Calculated properties

Formula  Symmetry  Case  Functional  Remark  Result
Zr2VTe6  -  Va_{Te}^0 defect (next to 1 V and 2 Zr) in a sheet, supercell size: 27 atoms  TM  -  DOS near EF (about ±0.4 eV) 0.518 states/eV per atom; spin polarization P close to the Fermi level 36.64 %; largest on-site spin moment 1.566 μ_B
Pb2Sn4ZnHgSe8  C2/m  -  HSE06  doubtful: it includes the strain energy of another functional's geometry  ΔE_mix vs. P2/m PbSn2HgSe4 and P2/m PbSn2ZnSe4 1.637 meV/atom
CdHgTe2  P21/c  sheet, 2 layers  HSE12  -  calculated electronic band gap 1.76 eV
Pt6AuCu5  Immm  (001) face, 11.6 Å slab  GAM  -  work function Φ 5.04 eV
WCo4Al  P-3m1  (10-10) face, 4.0 Å slab  WC  -  work function Φ 4.24 eV
ZrI2  -  S_{I} defect (site 1 of 2) in a sheet, site fraction 1/24  HSE06  doubtful  ionization potential 4.32 eV
Ag4Zn3  Cmmm  Vac_{Zn}^0 defect, 28-atom supercell, Zn-rich conditions  HSE06  doubtful: it includes the strain energy of another functional's geometry  E_form 0.34 eV
La2Ir3Ga  R-3m  Ga_{Ir}^0 defect, 24-atom simulation cell, with respect to the elemental phases  PBEsol  -  E_form 0.38 eV
Nb2CuSi2  Immm  -  PBEsol  without LO-TO splitting  top zone-centre optical mode 463 1/cm
MgP2H10O10  P-1  -  HSE06+D3  -  calculated maximum gap around the Fermi energy 7.201 eV; calculated energy gap between occupied and unoccupied states 7.201 eV
MgPd5Ag4  P4/mmm  (101) face, 9.3 Å slab  r2SCAN+rVV10  -  work function Φ 4.52 eV
Tl2Cu2SnSe4  Fmm2  (110) face, 12.0 Å slab  LDA  doubtful: it includes the strain energy of another functional's geometry  surface energy per unit area 0.23 J/m^2